| compound | system | method | remark | result |
|---|---|---|---|---|
| gas-phase reaction NiCp(NO) → NiCp + NO | - | optB88-vdW//PBE0-D3(BJ) | not checked against measurements | reaction enthalpy at 298 K 392.8 kJ/mol |
| Hf(NEt2)4 adsorbed on amorphous HfO2 with 6.7 OH per nm² | molecularly adsorbed at 0.42 per nm² | ωB97M-V//r2SCAN+rVV10 | not checked against measurements; one small patch, and a learned potential made the glass; at best metastable, as a reacted form is lower in r2SCAN+rVV10 | binding energy to the surface (negative if bound) -1.59 eV |
| the reaction Ni(CH2CHCH2)Cp(g) + 2 SiH4(g) → NiSi2(s) + CpH(g) + CH3CHCH2(g) + 3 H2(g) | - | optB88-vdW//rev-vdW-DF2 | this method missed its lab check, putting depositions too far uphill | reaction energy (electronic) -2.14 eV; thermodynamic driving force as ΔG of reaction at 200 °C, each gas at 1 bar -3.22 eV; thermodynamic driving force as ΔG of reaction at 300 °C, each gas at 1 bar -3.45 eV; thermodynamic driving force as ΔG of reaction at 400 °C, each gas at 1 bar -3.68 eV |
| InGaZnO4 in a low-density amorphous state at 5.24 g/cm³ | Ga atom (bonded to 5 O at 1.85 to 2.15 Å), quenched sample no. 2, free of defects | LAK on r2SCAN geometries | such values missed their lab check; a learned potential made the glass | ⁷¹Ga quadrupolar coupling constant C_Q -17.4 MHz |
| methylated amorphous SiO2 with 2.8 Si-CH3/nm² and 1.4 OH/nm² (model of SiOCH) | reaction O-H* + SiH2(NEt2)2 → O-SiH2(NEt2)* + HNEt2 (SiH2(NEt2)2 = bis(diethylamino)silane) at a full inhibitor layer of (dimethylamino)trimethylsilane (bound by SiMe3(NMe2) + H* → SiC3H9* + C2H7N; 0.7 per nm²), A = 1.45 nm² per cell | r2SCAN+rVV10 | not checked against measurements; one patch of a glass that a learned potential made; the slab may have a lower form | net reaction energy with reactants and products at infinite separation -0.35 eV |
| c-silicon | Sb_Si-Ga_Si pair, charge 0, atom: Ga with 3 Si at 2.36 Å and 1 Sb at 2.60 Å, part of the defect | PBEsol ΔSCF on r2SCAN geometries | such values missed their lab check, which had only other elements; one k-point can split like atoms by about 0.3 eV | Ga 2p core-level binding energy shift relative to substitutional Ga on the Si site in charge state -1 0.58 eV |
| decomposition of chemisorbed or physisorbed Al(C2H5)Cl2 to surface-bound Al(C2H5)Cl and Cl on Al/Co-terminated CoAl(110) | - | rev-vdW-DF2 | the saddle is mainly another motion than the bond's breaking | length of the breaking Al-Cl bond in the transition state 2.33 Å; TS imaginary mode frequency with a frozen slab (absolute value) 13 1/cm; net adsorbate charge at the transition state from Bader analysis -0.11 e; change in forward activation energy on including zero-point energy -0.01 eV |
| a stack of α-In2Se3-type Ga2Se3 (fourfold side down), α-In2Se3-type Ga2Se3 (fourfold side up) and α-In2Se3-type Ga2Se3 (fourfold side down) (bottom to top) in AbBcA BaCcB CaAbC stacking | sites lettered from the bottom, anions in capitals | rev-vdW-DF2 with spin-orbit coupling | not checked against measurements | layer 2 contribution to the CBM (layers counted from the bottom) 43 %; layer 3 contribution to the CBM (layers counted from the bottom) 36 % |
| H/Ge(111) at a coverage of one H on every top-layer Ge atom | etch step (*Ge)GeF3 + HF(g) → *GeH + GeF4(g) (HF breaking the last Ge-Ge back bond; once the site has reacted with 2 HF), simulation cell of 1.25 nm² | r2SCAN+rVV10 | not checked against measurements; may include the relief of strain in an etched pit; other bonds change too | energy change on forming the adsorbed products from the separated reactants 1.02 eV |
| Ru(C6H6)(tmm) adsorbed on Ru(0001) | tmm: trimethylenemethane | RPBE//rev-vdW-DF2 | the same calculation in rev-vdW-DF2 missed its lab check | ΔE_ads (negative for stable adsorption) 0.19 eV; reaction energy of formation from solid ruthenium, gaseous CH4 and gaseous H2 13.58 eV |
| Pca2_1 Hf0.5Zr0.5O2:Mo with 12.5% Mo and 6.25% charge-compensating vacancies, both on the cation sublattice | zero external stress, single Zr14Hf12Mo4O64 SQS cell, concerted ferroelectric switching by O migration across the cation layers via Pbcm | HSE06 on r2SCAN+rVV10 geometries | - | computed E_gap (at the transition state) 2.55 eV |
| amorphous Al2O3 surface with F at an areal density of 7.2 atoms/nm² | Cl atom (bonded to Si, and to Al of the surface) of intact adsorbed SiMe3Cl, adsorbed at a surface density of 0.90 × 10¹⁴ per cm² | r2SCAN ΔSCF on r2SCAN+rVV10 geometries | its lab check passed, but had no case like this; one small patch, and a learned potential made the glass; the surface is metastable, as it has a lower form | chlorine 2p3/2 ionisation energy referred to the adsorbate-free surface's vacuum level after calibration against a single measured line 206.50 eV |